Computed values

PBEsol on HSE06 geometries run on monoclinic hafnium oxide (space group P2₁/c), F-Sr pair (F_O–Sr_Hf), charge 0, spin 1/2, on the O site with 3 Hf at a mean 2.08 Å, about C1 symmetry, nucleus: Sr with 1 F at 2.30 Å and 6 O at 2.31 to 2.47 Å, part of the defect, 2.37 Å from the atom with the most spin (remark: this charge is never the stable one; the isotropic part lacks core polarization) finished: isotropic HFC of ⁸⁷Sr = -14.4 MHz, dipolar hyperfine coupling constant T of ⁸⁷Sr (A∥ = a_iso + 2T) = -6.03 MHz